DFT results

amorphous Al2O3 with 7.2 OH per nm², methylsilane adsorbed, 1.11 nm² cell, gas at 10 Pa by transition-state theory on ωB97M-V//r2SCAN+rVV10 (remark: not checked against measurements; includes a surface proton's move; one patch of a glass that a learned potential made; the slab has a lower form) => log10 of the equilibrium fractional coverage by the intact molecule, ignoring reactions (250 °C) -6.5
gas-phase dissociative ionization e⁻ + InMe2Br → InMe2⁺ + Br + 2 e⁻ by ωB97M-V//ωB97X-D3(BJ) (remark: not checked against measurements) => thermochemical threshold energy at 0 K 9.58 eV
NiSi (Pnma), substitutional Cu impurity at the Ni site by GGA-PBEsol (remark: not checked against measurements) => formation energy relative to that of Cu's most stable site (extreme Ni-rich limit, where a native defect costs no energy) 1.55 eV, formation energy relative to that of Cu's most stable site (extreme Si-rich limit, where a native defect costs no energy) 0.00 eV, formation energy relative to that of Cu's most stable site (chemical potentials midway between their two extremes) 0.00 eV
monoclinic HfO₂ (P2₁/c), substitutional Pb impurity at the Hf site, ground-state configuration in each charge state by r²SCAN (remark: not checked against measurements) => relaxation volume (charge 0) 4.7 Å³, slope of the formation energy with tensile biaxial strain in the (001) plane (charge 0) -74 meV/%, slope of the formation energy with tensile strain under uniaxial stress along [100] (charge 0) -22 meV/%
a-SiO₂ with a surface OH coverage of 4.1 per nm², reaction O-[C4H12NSi]* + RuCp2 → O-Ru(C5H5)* + [C4H12NSi]C5H5 (RuCp2 = bis(cyclopentadienyl)ruthenium) at a full inhibitor layer of bis(dimethylamino)dimethylsilane (bound by SiMe2(NMe2)2 + H* → SiC4H12N* + C2H7N; 2.1 per nm²), A = 1.45 nm², P = 10 Pa by transition-state theory on r2SCAN+rVV10 (remark: not checked against measurements; a higher saddle may lie on the way; from a constrained structure, not a true saddle; one patch of a glass that a learned potential made; the slab has a lower form; with estimated vibrations) => log10 of the prefactor of the reaction from the adsorbed state in s⁻¹ (250 °C) 11.6, log10 of the rate constant of the reaction from the adsorbed state in s⁻¹ (250 °C) -28.6
layered hexagonal (held flat) AlN with Gd on 33.3% of the cation sites, clamped to the wurtzite phase's (0001) plane at +2% biaxial strain, one quasi-random Al32Gd16N48 cell by GGA-PBEsol (remark: not checked against measurements) => lattice constant a 3.421 Å, lattice constant c 4.823 Å
Ti_2 on fully CH₃-terminated Si(111) (one CH₃ on each top Si atom), most stable structure located, not reacted with the substrate by r2SCAN+rVV10 (remark: this method missed its lab check; an atom lies within the surface; may include a change of the surface itself; rests on an intact structure that is metastable against reacting with the surface; the flat form isn't level) => binding energy per atom against isolated adatoms (positive if bound) -0.48 eV, energy to detach one atom as an isolated adatom -0.95 eV
cyclo[CH(O)CH₂CH₂CHCHCH₂CH₂CH]* + O* → cyclo[CCH₂CH₂CH(O)CHCH₂CH₂CH]* + OH* on Ru(0001) by harmonic transition-state theory on rev-vdW-DF2 (remark: this method missed its lab check on barriers) => log10 of the forward rate constant in s⁻¹ (200 °C, per site at unit coverages) 1.4, log10 of the forward rate constant in s⁻¹ (300 °C, per site at unit coverages) 3.5, log10 of the forward rate constant in s⁻¹ (400 °C, per site at unit coverages) 5.0, log10 of the backward rate constant in s⁻¹ (300 °C, per site at unit coverages) 5.2
the gas-phase dissociative ionization e⁻ + WO2(OH)2 → WO2(OH) + OH⁺ + 2 e⁻ by ωB97M-V//ωB97X-D3(BJ) (remark: not checked against measurements) => thermochemical threshold energy at 0 K 18.05 eV
In-Zn-O in the amorphous phase (In:Zn at. ratio 1:5), Zn atom (bonded to 5 O; 3.68 Å from the defect) at an O vacancy (charge 0; the missing O was bonded to 4 Zn; nearest metals Zn at 1.5 Å, Zn at 1.8 Å, Zn at 2.0 Å, Zn at 2.4 Å and Zn at 3.2 Å) by LAK on r2SCAN geometries (remark: such values missed their lab check; a learned potential made the glass) => quadrupole coupling C_Q of ⁶⁷Zn -23.3 MHz
GaAs (F-43m), ordered B-for-Ga substitution (1 per 8 Ga sites), cell formula Ga₇BAs₈, SG F-43m, charge 0, shear plane (111), shear direction [11-2], other σij = 0 by r²SCAN => distance between the Ga-As neighbours that the load stretches most (at 17.5% shear strain) 2.553 Å, distance between the Ga-As neighbours that the load stretches most (at 21% shear strain) 2.575 Å, distance between the Ga-As neighbours that the load stretches most (at 24.5% shear strain) 2.602 Å, distance between the Ga-As neighbours that the load stretches most (at 28% shear strain) 2.637 Å, distance between the Ga-As neighbours that the load stretches most (at 31.5% shear strain) 2.674 Å, distance between the Ga-As neighbours that the load stretches most (at 35% shear strain) 2.712 Å
Ge(100)(2×1)-Cl, one Cl atop each dimer atom, etch step (*Ge)2GeCl2 + Cl(g) → (*Ge)GeCl3 + *Ge• (Cl• breaking the Ge-Ge back bond; once the site has reacted with 1 Cl2), surface unit cell of 1.28 nm² by HSE06-D3(BJ)//r2SCAN+rVV10 with a ωB97M-V cluster correction (remark: not checked against measurements; includes the strain of a crowded layer; the path was followed in a higher electronic state; without the halogen atom's spin-orbit coupling) => reaction energy (from the separated reactants to the product) -2.26 eV
the gas-phase dissociative ionization e⁻ + GaMeI2 → GaI2 + CH3⁺ + 2 e⁻ by ωB97M-V//ωB97X-D3(BJ) (remark: not checked against measurements) => thermochemical threshold energy at 0 K 12.71 eV
4H-SiC, substitutional Be impurity at the C site, 4H phase, Be displaced from the quasi-cubic C site into an interstitial-vacancy-like geometry, +4 charge state, without phonon-electron scattering, isotropic average by HSE06 (partly with r2SCAN force constants) + T-matrix and Boltzmann transport (remark: the same calculation in r2SCAN missed its lab check on dopants that give free carriers; the defect's scattering is probably a little low; from a small supercell, whose images affect the defect strongly) => threshold defect concentration (lowering the lattice thermal conductivity at 300 K by 10%) 3e+18 cm⁻³, threshold defect concentration (lowering the lattice thermal conductivity at 300 K by 50%) 5.7e+19 cm⁻³
an extra Ca atom in fluorosilicate glass (SiOF) with 7% F, charge +2, mean over cells by r²SCAN (remark: the glass is a bond-switching model) => Bader charge of Ca (at the start of migration) 1.73 e, net spin moment (at the start of migration) 0 μB, distance from Ca to its nearest atom (at the start of migration) 2.30 Å, strain energy of the glass (at the start of migration) 1.50 eV
Cl substituting for Ni at the metastable form of the coincidence interface of Si-terminated NiSi2(111) with O-terminated α-quartz SiO2(0001), one solute atom per 0.88 nm², matched at 7:4 surface cells, rotated by 19.1°, SiO2 strained by 2.4% and 2.4% by RPBE (remark: not checked against measurements; an idealized interface, with no sites tried inside the SiO2; the partner has distorted; the clean interface may be only metastable; a lower, rearranged form isn't counted; the solute relaxes over 1 Å off that site) => segregation energy from a substitutional site in bulk NiSi2 (negative if bound) (most stable site) -4.78 eV
Sb-doped Si₃Ge (P-4m2, 6.25% of Ge sites substituted, 7.5×10²⁰ cm⁻³), periodically doped ordered alloy, neutral impurities, r2SCAN cell parameters from before doping, excluding SOC by LAK on r2SCAN geometries (remark: not checked against measurements) => energy of the conduction valley at 0.33 of the way from Γ to Z relative to the band edge (undoped host) 0.156 eV, change on doping in the energy of the conduction valley at 0.33 of the way from Γ to Z relative to the band edge 0.053 eV
pristine TiN(100), reaction [C4H9S]* + WCl5 → Cl* + [C4H9S]WCl4 at a full inhibitor layer of butanethiol (bound by BuSH → C4H9S* + ½ H2; 5.6 per nm²), less one molecule per cell,, A = 1.78 nm², P = 10 Pa by transition-state theory on optB88-vdW//r2SCAN+rVV10 (remark: not checked against measurements; from a constrained structure, not a true saddle; in the adsorbed product the ligand only bridges to the surface; other bonds change too; the reference layer relaxed to a lower form; the top may be a constrained point on the way into the layer; with estimated vibrations) => log10 of the reverse rate constant in s⁻¹ (400 °C) 6.2
amorphous InGaZnO₄, O atom (neighbours Ga at 1.85 Å (which has 4 O), Zn at 2.05 Å (4 O), Zn at 2.13 Å (5 O), In at 2.15 Å (5 O); 3.01 Å from the defect) at an O vacancy (charge 0; the missing O was bonded to 1 In, 1 Ga and 1 Zn; nearest metals Ga at 1.8 Å, In at 2.1 Å, Zn at 2.4 Å, Ga at 2.8 Å and Ga at 3.2 Å), broadened by 1 eV, energy scale aligned to the experimental peak of ZnO by r2SCAN with a full core hole (remark: not checked against measurements; a learned potential made the glass; it may ionize in a larger cell) => peak cross-section of the O K-edge absorption (1st of 5 peaks) 1.15 Mb, peak cross-section of the O K-edge absorption (2nd of 5 peaks) 1.08 Mb, peak cross-section of the O K-edge absorption (3rd of 5 peaks) 0.74 Mb, peak cross-section of the O K-edge absorption (4th of 5 peaks) 0.57 Mb, peak cross-section of the O K-edge absorption (5th of 5 peaks) 0.46 Mb
gas-phase dissociative electron attachment e⁻ + Zn(iPr)2 → Zn(iPr) + iPr⁻ by ωB97M-V//ωB97X-D3(BJ) (remark: not checked against measurements) => thermochemical threshold energy at 0 K 2.81 eV
Mn single atom + V_Se(top) in free-standing 1H-WSe₂ monolayer, adsorbed from above, 80-atom sheet supercell by r2SCAN+rVV10 => highest filled level relative to the vacuum (on the atom's side) -5.08 eV, lowest empty level relative to the vacuum (on the atom's side) -3.80 eV
amorphous In-Ga-Zn oxide (In:Ga:Zn = 2:3:1), O atom (bonded to 1 In, 1 Ga and 2 Zn; to 1 In, 1 Ga and 1 Zn without the defect; 2.57 Å from the defect) at interstitial H (charge -1; as a hydroxyl; nearest metals Ga at 2.4 Å, In at 2.6 Å, Ga at 2.6 Å, In at 3.0 Å and Zn at 3.1 Å) by r²SCAN (remark: not checked against measurements; a learned potential made the glass; metals trap two of the electrons, and in HSE06 such forms are almost never as stable as charge +1; without the cell's charged background, about 0.2 eV higher per unit of positive charge; with the core hole its sign may differ) => initial-state O 1s binding-energy shift (relative to its element's mean in the defect-free film) -0.29 eV, initial-state O 1s binding-energy shift (relative to the same atom without the defect) -0.44 eV
organosilica glass (SiCOH) with Si:CH3 = 3:1 (model composition Si₃₀C₁₀O₅₅H₃₀), one H2O molecule, at the migration bottleneck of one glass model, centred 0.85 Å from the nearest atom before gas insertion, tightest contact 1.95 Å from guest H to host O by r2SCAN on r2SCAN+rVV10 geometries (remark: not checked against measurements; the glass is a bond-switching model; a lower path may be missing) => barrier to permeation (highest point of the easiest path through the glass, relative to the free gas) 0.18 eV, barrier to diffusion (highest point of the easiest path through the glass, relative to the lowest site) 0.53 eV
free pair of neutral titanium and copper atoms, lowest-energy state found, with respect to the isolated atoms by scalar-relativistic PBE0 (remark: not checked against measurements) => interaction energy (0.2 Å apart) 11647.0 eV, interaction energy (0.25 Å apart) 7074.2 eV, interaction energy (0.3 Å apart) 4547.0 eV, interaction energy (0.35 Å apart) 3086.1 eV, interaction energy (0.4 Å apart) 2193.4 eV, interaction energy (0.45 Å apart) 1584.2 eV